Computed values

formula  space group  system  functional  remark  surface energy [J/m2]
CaRh2O4  Fd-3m  (100) surface  DFT-r2SCAN  -  1.11
(0001) InGeTe surface  R-3m  -  r²SCAN+rVV10  -  0.13
(201) BaTeF surface  P4/nmm  -  DFT-r2SCAN  -  0.17
(101) Y2TaIr2PtSb3 surface  I-4m2  -  DFT-r2SCAN  may be polar  1.57